DFT-r2SCAN run on Pd₄Cd₂Ag₃ [Immm, #71] finished: mean Cd–neighbor distance (12 nearest neighbors) = 2.882 Å
DFT (LDA) run on V4Mo3 [R-3m], (0001) surface, 18.6 Å film finished: E_vac − E_F = 3.6 eV